First-principles data

DFT-PBEsol run on L12 Cu₃Pt(111) surface, 6.4 Å thick film finished: calculated band-gap energy = 0.00 eV [expt.: bulk Cu3Pt (ordered L1_2, Pm-3m): band gap 0 eV (metallic, no gap)]
rev-vdW-DF2 run on ordered Cd₀.₅Zn₀.₅Te (P3m1) finished: V/N = 32.9 Å³ per atom
PBE+D3 run on LaLuO3 (P3m1), (11-20) surface, 3.8 Å film finished: EA = 1.55 eV
DFT-PBE run on Cu(110) surface, 6.3 Å thick film (remark: doubtful: it includes the strain energy of another functional's geometry) finished: specific surface energy = 1.50 J m⁻² [expt.: Cu (Fm-3m): mean surface energy 1.7 J/m² (solid-vapor)]
DFT (LDA) run on SiGe₃H, freestanding sheet finished: calculated band-gap energy = 0.24 eV
WC run on Al₂In₂P₂AsSb (Pmm2) finished: calculated band-gap energy = 0.64 eV
DFT-r2SCAN run on AcOCl (P4/nmm) finished: a-axis lattice constant = 4.258 Å, lattice parameter c = 7.139 Å, ρ = 7.145 g cm⁻³, mean distance to the closest neighbouring atom = 2.733 Å, mean nearest-neighbour (NN) distance of chlorine for a coordination number of 13 = 3.400 Å [expt.: a = 4.25, c = 7.08 Å (PbFCl type), density 7.23 g/cm³ (298 K)]
MACE-MPA-0+D3(BJ) (machine-learned potential) run on Y₂InN₃ (Immm), neutral Y vacancy, 30 atoms per supercell, pure elements as reference finished: formation enthalpy = 7.16 eV